First-principles data

At the DFT (r2SCAN) level, the Y_Al-Ga_Al complex in α-alumina (R3̄c) (charge -2, atom: Ga with 6 O at 2.00 to 2.57 Å, part of the defect) shows a ground-state Bader charge of Ga of 0.87 e.
According to DFT (r2SCAN), a Re_Ga center in wurtzite gallium nitride (P6₃mc) (charge +4, atom: Ga with 4 N at 1.90 to 2.14 Å, 3.3 Å from the defect) has a ground-state Bader charge of Ga of 1.62 e and a change in Ga Bader charge relative to the perfect crystal of 0.01 e.
According to DFT (r2SCAN), Ga migration by the vacancy mechanism in Os (P63/mmc) (on Os's site, paired with a vacancy of Os) has a Bader charge on Ga at the saddle point of 0.59 e, a Ga magnetic moment at the saddle point of 0 μ_B, a V_rel (saddle point) of -1.2 Å^3 and a shortest Ga-Os interatomic distance at the saddle point of 2.45 Å.
At the DFT (r2SCAN) level, an Y_Ga center in zinc-blende gallium phosphide (F4̄3m) (charge 0, atom: Ga with 4 P at 2.36 Å, 5.4 Å from the defect) shows a ground-state Bader charge of Ga of 0.80 e and a change in Ga Bader charge relative to the perfect crystal of 0.00 e.
According to DFT (r2SCAN), Si on As's site next to Sn on Ga's site in zinc-blende GaAs (F-43m) (charge 0) has a q_Bader(Ga) averaged over 3 atoms 3.0 Å from the defect center of 0.51 e, a q_Bader(As) averaged over 3 atoms 3.3 Å from the defect center of -0.68 e, a q_Bader(As) averaged over 5 atoms 4.2 Å from the defect center of -0.67 e and a q_Bader(As) averaged over 3 atoms 5.0 Å from the defect center of -0.67 e.
At the r2SCAN on r2SCAN+rVV10 geometries level, a surface Ga atom (bonded to 3 As, and to O of the adsorbate; 0.5 Å below the adsorbate-free surface's top heavy atom) beside intact adsorbed O3 on clean In₀.₅Ga₀.₅As(110) (coverage 0.69 × 10¹⁴ cm⁻²) (remark: the alloy is an ordered stand-in; at best metastable, as a reacted form is lower) shows a ground-state Bader charge of Ga of 0.97 e and a Ga Bader charge (core-hole state, incl. hole charge) of 0.95 e.